Computed values

isolated Nb atom on a suspended pristine 1H-MoSe2 monolayer by rev-vdW-DF2 on r2SCAN+rVV10 geometries (remark: the same calculation in r2SCAN+rVV10 missed its lab check) -> E_TS (through-sheet penetration, free atom = 0) -2.10 eV
CNH2(ads) → CNH(ads) + H(ads) on the Mo(321) surface by RPBE//rev-vdW-DF2 -> reaction barrier measured from the adsorbed reactant 0.99 eV
otherwise H-covered Si(001)-2×1, band of the antisymmetric Ge-H stretch of GeH3 bonded to Ge (mixed with the antisymmetric Ge-H stretch of GeH3 bonded to Si; 2 modes per cell) at the reacting site after the step Ge2H6(g) → GeH3* + GeH3* (at neighbouring atoms of two dimers in one row (bare Si and bare Ge)), 2.4 nm² cell by r2SCAN+rVV10 (remark: the product may have lower forms) -> intensity-weighted average harmonic wavenumber 2140 1/cm, Morse-corrected vibrational frequency 2063 1/cm, harmonic frequency of the deuterated isotopologue (D replacing H) 1526 1/cm
the reaction Al(C2H5)3I* + ScI2* → Al(C2H5)2I* + Sc(C2H5)I2* on Al/Sc-terminated Al3Sc(111) by harmonic transition-state theory on RPBE//rev-vdW-DF2 (remark: the saddle is only one stage's, and another may be higher; DFT didn't follow the whole path) -> log10 of the forward rate constant in site⁻¹ s⁻¹ at 200 °C and unit coverages 8.1, log10 of the forward rate constant in site⁻¹ s⁻¹ at 300 °C and unit coverages 8.9, log10 of the forward rate constant in site⁻¹ s⁻¹ at 400 °C and unit coverages 9.4
gas-phase ion-pair dissociation e⁻ + SiBr2 → SiBr⁺ + Br⁻ + e⁻ by CCSD(T)//ωB97X-D3(BJ) (remark: not checked against measurements) -> minimum energy thermochemically required for the reaction at 0 K 7.63 eV
WC (tungsten carbide) (P-6m2), Ru impurity, Δμ_i ≤ 0 and vacancy E_f ≥ 0 as the only bounds on the rich limits, no limits from other compounds by optB86b-vdW on r2SCAN geometries (remark: the same calculation in r2SCAN missed its lab check) -> equilibrium E_a for W-vacancy-assisted diffusion from the ground-state site, W-rich 10.33 eV, activation energy for W-vacancy-mediated diffusion at equilibrium under C-rich conditions, referenced to the most stable site 9.84 eV
trimethylaluminum (TMA) adsorbed on clean NiAl(110), not dissociated, surface concentration 1.08E14 cm-2 by r2SCAN+rVV10 (remark: this method missed its lab check) -> E_ads (vs. ½ Al2Me6) -0.50 eV
gaseous TaClBr2⁺, doublet, cation of: dibromochlorotantalum by ωB97X-D3(BJ) -> energy of zero-point vibrations 0.082 eV